Compound & Space group & System & Theory & Remark & Magnetic moment [μB per atom] & measured \\
\hline
hcp nickel & P63/mmc & [0001] axis strained by +3%, remaining dimensions unchanged & r²SCAN-L & - & 0.66 & unstrained Ni (Fm-3m): saturation moment per atom 0.606 μB (at absolute zero) \\
BaIrGeO6 & P312 & +2% biaxial strain in the (0001) plane, other dimensions held & HSE06 & - & 0.33 & - \\
Ca2MgRhO6 (calcium magnesium rhodium oxide) & R-3 & - & HSE06 & not the ground state & 0.10 & - \\
MnPdSeS3 & Cm & -0.8% uniaxial deformation along [010] & rSCAN & - & 0.49 & - \\